Computed values

* intermetallic BaAg₂Al₂ in I4/mmm, tetragonal, (112) surface: DFT (PBE) specific surface energy 0.61 J m⁻²
* intermetallic BaAuGa in Pnma, orthorhombic, (102) surface: r2SCAN meta-GGA specific surface energy 0.61 J m⁻²
* FHfN in P2₁/m, monoclinic, (001) surface: r2SCAN meta-GGA specific surface energy 0.58 J m⁻²
* HfCu₂As₂ (hafnium copper arsenide) in P3̄m1, trigonal, (011̄1) surface: r2SCAN+rVV10 specific surface energy 0.73 J m⁻²